Computed values

[r²SCAN+rVV10] SrAgBi (P63/mmc) (remark: has imaginary modes; may be too low, without LO-TO splitting): highest phonon frequency = 151 cm-1